Crystal	Symmetry	Theory	Mixing energy relative to SnSi8C and SnGe8C in the Cm structure [meV atom⁻¹]
SnSi4Ge4C	Cm	HSE06	-14.92